DFT results

Formula; System; Functional; Remark; log₁₀ of the hydroxylated SiGe-to-HfO2 uptake rate ratio at 250 °C; log₁₀ of the hydroxylated SiGe-to-HfO2 uptake rate ratio at 400 °C; log₁₀ of the hydroxylated SiGe-to-HfO2 uptake rate ratio at 550 °C
Si0.5Ge0.5(100), with OH on each dimer's Si and H on its Ge, on alternate sides of the row versus amorphous HfO2 with 6.7 OH per nm²; initial uptake of MoO2Cl2 with no inhibitor, precursor at 10 Pa; transition-state theory on r2SCAN+rVV10 (no better than guessing on published processes); "this method missed its lab check on sticking probabilities; first steps on ideal surfaces, not a film's selectivity; one patch of a glass that a learned potential made; this approach missed its lab check on selectivity; uptake on hydroxylated SiGe may be too low"; -2.3; -2.8; -3.1